{"formula": "rhombohedral C4 Hf5 O1", "sg": "R-3m, No. 166", "case": "cell parameters taken from Ti5C4O", "xc": "hybrid DFT (HSE06)", "calculated band gap E_g [eV]": 0.00}